Calculated properties

| compound | case | functional | remark | result |
|---|---|---|---|---|
| α-cristobalite SiO₂(101) slab with single (Q3) silanols at a coverage of 4.9 nm⁻² | C atom (in C4H12NO3Si; bonded to 2 H, O and N) of the adsorbed product of the step O-SiMe2(NMe2)* + O3 → O-SiMe2(NMeCH2-OOOH)* (earlier: SiMe2(NMe2)2 binds at O-H and loses NMe2 as HNMe2), 0.61 nm⁻² coverage | PBEsol ΔSCF on r2SCAN+rVV10 geometries | not checked against measurements; the product may have lower forms | C 1s CLS (ref.: C bonded to 3 H and 1 N in BDMADMS gas) 2.27 eV |
| O(2×1)/Mo(110) with threefold-hollow adsorption at θ_O = 0.5 | C atom (in C2H5; bonded to 3 H and C) of reacted ZnEt2 (split into C2H5Zn (on Mo) and C2H5 (on Mo)), 0.89 nm⁻² coverage | RPBE ΔSCF on r2SCAN+rVV10 geometries | not checked against measurements; other products may be lower | C 1s core-level shift vs. C bonded to 3 H and C in gaseous DEZ (adsorbate-free surface work function added) -1.27 eV |
| bare RuAl(110) | C atom (in C8H10O2Ru; bonded to 3 C and Ru; one of 2 alike) of reacted tricarbonyl(2,3-dimethylbutadiene)ruthenium (split into C8H10O2Ru (on Al and Ru) and CO (on Ru)), coverage 1.00 per nm² | RPBE ΔSCF on r2SCAN+rVV10 geometries | not checked against measurements; other products may be lower; a charge-transfer final state, so the main line may lie higher | core-level C 1s binding-energy shift (relative to C bonded to 3 C and Ru in gaseous Ru(dmbd)(CO)3, after adding the adsorbate-free surface's work function) -1.96 eV |
| pristine ruthenium (0001) substrate | C atom (in CH2O; bonded to 2 H and O, and to Ru of the surface) of the adsorbed product of the step OMe* → H2C=O* + H* (earlier: OMe is adsorbed alone), 0.99 nm⁻² coverage | PBEsol ΔSCF on r2SCAN+rVV10 geometries | not checked against measurements; the product may have lower forms | core-level C 1s binding-energy shift (relative to C bonded to 3 H and O in gaseous MeOH, after adding the adsorbate-free surface's work function) -2.91 eV |
| nitrided SiO₂ on the (11-20) face of 4H-SiC | C atom (bonded to 4 Si at 1.87 to 1.90 Å; 2.2 Å into the 4H-SiC from the interface) in a stack | PBEsol ΔSCF on HSE06 geometries | atoms' shifts narrowly missed their lab check; one small model of the interface | ΔEB(C 1s) referenced to the average line position inside the 4H-SiC layer 0.15 eV; initial-state C 1s binding-energy shift, referenced to the average in the 4H-SiC interior 0.02 eV; total minus initial-state C 1s core-level shift (both relative to the mean line inside the 4H-SiC) 0.13 eV |
| (-111)-oriented monoclinic HfO₂ after surface hydroxylation (2.3 × 10¹⁴ terminal and 2.3 × 10¹⁴ bridging OH groups/cm²) | C atom (in C6H18HfN3O3; bonded to 2 H, N and O) of the adsorbed product of the step O-Hf(NMe2)3* + O3 → O-Hf(NMe2)2(NMeCH2-OOOH)* (earlier: Hf(NMe2)4 binds at O-H and loses NMe2 as HNMe2), 0.76 nm⁻² coverage | PBEsol ΔSCF on r2SCAN+rVV10 geometries | not checked against measurements; the product may have lower forms | C 1s BE shift from C attached to 3 H and one N in TDMAHf vapor 0.67 eV |
| pristine copper (111) substrate | C atom (in C2H6N; bonded to 3 H and N; one of 2 alike) of the adsorbed product of the step SiMe3(NMe2) → SiMe3* + NMe2*, 1.14 nm⁻² coverage | PBEsol ΔSCF on r2SCAN+rVV10 geometries | not checked against measurements; the product may have lower forms | C 1s binding energy plus the adsorbate-free surface's work function, minus the 1s binding energy of C bonded to 3 H and one N in gas-phase Me3SiNMe2 -1.33 eV |
| clean NiSi(010) (Pnma setting, b the shortest axis) | C atom (in C6H18N3Si; bonded to 3 H and N; one of 6 alike) of reacted SiH(NMe2)3 (split into C6H18N3Si (on Si) and H (on Ni)), 0.89 nm⁻² coverage | PBEsol ΔSCF on r2SCAN+rVV10 geometries | not checked against measurements; the thin slab distorts; the surface is metastable, as it has a lower form; other products may be lower; the hole is probably overscreened in this small cell | C 1s binding energy shift with respect to C bound to 3 H and one N in gaseous tris(dimethylamino)silane after addition of the adsorbate-free substrate's work function -0.45 eV |
| clean Si(100)-p(2×2) with buckled dimers | C atom (bonded to 3 H and S) of intact adsorbed MeSH, 0.85 nm⁻² coverage | r2SCAN ΔSCF on r2SCAN+rVV10 geometries | not checked against measurements; at best metastable, as a reacted form is lower; less sure, as electrons probably drifted into a level that the hole pulls down | core-level C 1s binding-energy shift (relative to C bonded to 3 H and S in gaseous MeSH) -0.86 eV; final-state (screening) part of the C 1s shift (relative to C bonded to 3 H and S in gaseous MeSH) -2.36 eV |
| InGaZnO₄ (amorphous, 6.9 surface OH per nm²) | C atom (bonded to 2 H, C and S) of intact adsorbed EtSH, 0.86 nm⁻² coverage | r2SCAN ΔSCF on r2SCAN+rVV10 geometries | not checked against measurements; one small patch, and a learned potential made the glass; the surface is metastable, as it has a lower form | core-level C 1s binding-energy shift (relative to C bonded to 2 H, C and S in gaseous EtSH) -0.75 eV; initial-state part of the C 1s shift (relative to C bonded to 2 H, C and S in gaseous EtSH) 0.60 eV; final-state (screening) part of the C 1s shift (relative to C bonded to 2 H, C and S in gaseous EtSH) -1.35 eV |
| Al₂O₃ (amorphous, 7.2 surface OH per nm²) | C atom (bonded to 2 H and 2 C; one of 2 alike) of intact adsorbed BuOH, 0.90 nm⁻² coverage | HSE06 ΔSCF on r2SCAN+rVV10 geometries | not checked against measurements; one small patch, and a learned potential made the glass; the surface is metastable, as it has a lower form | core-level C 1s binding-energy shift (relative to C bonded to 2 H and 2 C in gaseous BuOH, 1.52 and 1.52 Å from its heavy neighbours) 0.00 eV |
| β-Si3N4(0001) with 6.0 F and 6.0 NH per nm² | C atom (in CH3; bonded to 3 H, and to Si of the surface) of reacted AlMe2(OiPr) (split into C4H10AlFO (with F from the slab, on F) and CH3 (on Si)), 0.67 nm⁻² coverage | r2SCAN ΔSCF on r2SCAN+rVV10 geometries | not checked against measurements; other products may be lower | C 1s BE shift from the gas-phase DMAI value for C with bonds to 3 H and Al -0.34 eV; initial-state part of the C 1s shift (relative to C bonded to 3 H and Al in gaseous AlMe2(OiPr)) 0.80 eV; final-state (screening) part of the C 1s shift (relative to C bonded to 3 H and Al in gaseous AlMe2(OiPr)) -1.14 eV |
| distorted, bare (100) slab of cubic TaN | C atom (in C4F2; bonded to C, and to N and 2 Ta of the surface) of reacted hexafluorobutadiene (split into C4F2 (on N and Ta) and 4 × F (on Ta)), 0.65 nm⁻² coverage | r2SCAN ΔSCF on r2SCAN+rVV10 geometries | not checked against measurements; the thin slab distorts; the surface is metastable, as it has a lower form; the slab is probably too thin, so it may be 0.4 eV off; other products may be lower | C 1s core-level shift (CLS) referenced to C with 2 F and one C as neighbors in the free C₄F₆ molecule, with the surface's pre-adsorption work function added -8.50 eV; ΔBE_initial(C 1s) vs C bonded to 2 F and C in gas-phase C₄F₆ (adsorbate-free surface WF added) -4.99 eV; final-state effect on the carbon 1s core-level shift from carbon bonded to 2 F and another C in an isolated C₄F₆ molecule after vacuum-level alignment with the adsorbate-free surface's work function -3.51 eV |
| clean NiAl(110) slab | C atom (bonded to 3 H and C) of intact adsorbed EtSH, 1.08 nm⁻² coverage | RPBE ΔSCF on r2SCAN+rVV10 geometries | not checked against measurements; the hole is probably overscreened in this small cell; a charge-transfer final state, so the main line may lie higher | core-level C 1s binding-energy shift (relative to C bonded to 3 H and C in gaseous EtSH, after adding the adsorbate-free surface's work function) -0.39 eV |
| cubic diamond (C) | point defect Sb_{C}, charge +1, atom: C with 3 C at 1.51 Å and 1 Sb at 1.87 Å, 1.9 Å from the defect | r2SCAN ΔSCF | such values missed their lab check | C 1s core-level shift relative to the perfect crystal 0.18 eV; initial-state component of the carbon 1s XPS chemical shift, referenced to the defect-free host 0.39 eV; final-state relaxation contribution to the C 1s BE shift from the perfect-lattice value -0.21 eV |
| pristine (001) facet of C54-type TiSi₂ | C atom (bonded to H, O and 2 C) of intact adsorbed AlMe2(OiPr), 0.64 nm⁻² coverage | RPBE ΔSCF on r2SCAN+rVV10 geometries | not checked against measurements; the thin slab distorts; the surface is metastable, as it has a lower form; a bond of the surface opens | core-level C 1s binding-energy shift (relative to C bonded to H, O and 2 C in gaseous AlMe2(OiPr), after adding the adsorbate-free surface's work function) -1.27 eV |
| clean TiN(100) slab | C atom (bonded to 3 H and C) of intact adsorbed acetic acid, 0.86 nm⁻² coverage | r2SCAN ΔSCF on r2SCAN+rVV10 geometries | not checked against measurements; the hole is probably overscreened in this small cell; a charge-transfer final state, so the main line may lie higher | C 1s core-level shift (CLS) referenced to C with 3 H and one C as neighbors in the free AcOH molecule, with the surface's pre-adsorption work function added -1.89 eV; final-state effect on the carbon 1s core-level shift from carbon bonded to 3 H and another C in an isolated AcOH molecule after vacuum-level alignment with the adsorbate-free surface's work function -2.08 eV |
| pristine tungsten (110) substrate | C atom (bonded to H and 2 C, and to 2 W of the surface; C-C 1.46 to 1.47 Å, C-surface W 2.43 to 2.45 Å; one of 2 alike) of intact adsorbed PhSH, 0.88 nm⁻² coverage | RPBE ΔSCF on r2SCAN+rVV10 geometries | not checked against measurements; at best metastable, as a reacted form is lower | core-level C 1s binding-energy shift (relative to C bonded to H and 2 C in gaseous PhSH, 1.39 and 1.40 Å from its heavy neighbours, after adding the adsorbate-free surface's work function) -0.72 eV |
| bare CoSi2(111), ending in a Si-Co-Si trilayer | C atom (in C2H5; bonded to 2 H and C, and to Si of the surface) of reacted GaEt3 (split into C4H10Ga (on Co and Si) and C2H5 (on Si)), coverage 0.91 per nm² | r2SCAN ΔSCF on r2SCAN+rVV10 geometries | not checked against measurements; other products may be lower | core-level C 1s binding-energy shift (relative to C bonded to 2 H, C and Ga in gaseous GaEt3, after adding the adsorbate-free surface's work function) -0.92 eV; initial-state part of the C 1s shift (relative to C bonded to 2 H, C and Ga in gaseous GaEt3, after adding the adsorbate-free surface's work function) 1.33 eV; final-state (screening) part of the C 1s shift (relative to C bonded to 2 H, C and Ga in gaseous GaEt3, after adding the adsorbate-free surface's work function) -2.25 eV |
| 4H-SiC | F_{C}–P_{Si}, 4H polytype, charge 0, on the Si site with 4 C at 1.89 to 1.90 Å and the C site with 4 Si at 1.89 Å, atom: C with 1 P at 1.88 Å and 3 Si at 1.88 to 1.92 Å, 1.9 Å from the defect | r2SCAN ΔSCF | such values missed their lab check | C 1s XPS chemical shift vs. the equivalent site in the defect-free crystal 0.47 eV; C 1s core-level shift with respect to the site-averaged pristine bulk value 0.50 eV; C 1s initial-state CLS vs. the equivalent site in defect-free bulk 0.63 eV; final-state contribution to the C 1s core-level shift relative to the same site in the perfect crystal -0.16 eV |
| pristine (0001) facet of hexagonal-phase La₂O₃ | C atom (in C3H9Si; bonded to 3 H and Si, and to La of the surface) of the adsorbed product of the step SiMe3(NMe2) → SiMe3* + NMe2*, 0.83 nm⁻² coverage | r2SCAN ΔSCF on r2SCAN+rVV10 geometries | not checked against measurements; the product may have lower forms; a little less sure, as it converged slowly | shift in carbon 1s binding energy from its value for C bonded to 3 H and one Si in N,N-dimethyltrimethylsilylamine vapour -0.83 eV; C 1s binding energy shift due to final-state screening (reference: carbon attached to 3 H and one Si in an isolated SiMe3(NMe2) molecule) -1.13 eV |
| hydroxylated wurtzite ZnO(0001) with a bridging OH density of 5.6 × 10¹⁴ cm⁻² | C atom (bonded to 3 H and C) of intact adsorbed EtOH, 0.92 nm⁻² coverage | HSE06 ΔSCF on r2SCAN+rVV10 geometries | not checked against measurements; the slab has an unscreened polarization field; at best metastable, as a reacted form is lower; a bond of the surface opens | core-level C 1s binding-energy shift (relative to C bonded to 3 H and C in gaseous EtOH) -2.03 eV |